[DD-PBE0 on HSE06 geometries] monoclinic ZrO₂ in P2₁/c, monoclinic, complex formed by oxygen-site chlorine and oxygen-site nitrogen, charge -1, spin 1/2, on the O site with 4 Zr at a mean 2.21 Å and the O site with 3 Zr at a mean 2.09 Å, about C1 symmetry, nucleus: Zr with 7 O at 2.04 to 2.31 Å, 3.27 Å from the atom with the most spin (remark: hardly checked against measurements for such a metal; the orbital term is left out, and may be large; the isotropic part lacks core polarization): axial ⁹¹Zr hyperfine coupling b (A∥ = a + 2b) = -0.73 MHz
[PBEsol on HSE06 geometries] ordered Hf₀.₅Zr₀.₅O₂ in Pc, monoclinic, complex formed by oxygen-site fluorine and hafnium-site yttrium, polar orthorhombic phase, Hf and Zr in alternate (001) planes, charge +1, spin 1/2, on the O site with 2 Hf and 1 Zr at a mean 2.11 Å, about C1 symmetry, nucleus: Zr with 7 O at 2.09 to 2.26 Å, 2.12 Å from the atom with the most spin (remark: a lower, rearranged state exists; the isotropic part lacks core polarization): axial ⁹¹Zr hyperfine coupling b (A∥ = a + 2b) = 0.18 MHz